Simulation summary

nitrided SiO2 on Si(001), added O atom (bonded to 1 H at 0.96 Å and 1 Si at 1.64 Å with an angle of 125°; 0.2 Å into the amorphous SiO2 from the interface) at a Si dangling bond (backed by three Si) with added OH (charge 0; 0.1 Å into the Si from the interface) in a stack by r2SCAN ΔSCF on HSE06 geometries (remark: atoms' shifts narrowly missed their lab check; one small model of the interface) -> ΔBE(O 1s) vs. the interior mean of defect-free amorphous SiO₂ -1.11 eV
all-amorphous ZrO₂-on-Al₂O₃ stack, O atom (bonded to 3 Zr at 2.00 to 2.10 Å; 2.5 Å from the defect's centre; 1.5 Å into the amorphous ZrO2 from the interface) at an O vacancy (charge 0; 1.9 Å into the amorphous ZrO2 from the interface) in a stack by PBEsol ΔSCF on HSE06 geometries (remark: atoms' shifts narrowly missed their lab check; one small model of the interface) -> ΔBE(O 1s) vs. the interior mean of defect-free amorphous ZrO₂ 0.23 eV, oxygen 1s chemical shift excluding final-state screening, referred to the average photoemission line inside the amorphous ZrO₂ film without the defect 0.08 eV, O 1s final-state shift, referenced to the mean peak position in the interior of the pristine amorphous ZrO₂ 0.15 eV